First-principles data

gaseous Ni(CO)2(NCMe), name: (acetonitrile)dicarbonylnickel; ωB97M-V//ωB97X-D3(BJ); Ni(3d) character of the hole left by vertical ionisation: 84 %; N(2p) character of the hole left by vertical ionisation: 7 %; √⟨r²⟩ of the orbital emptied upon vertical ionization: 1.0 Å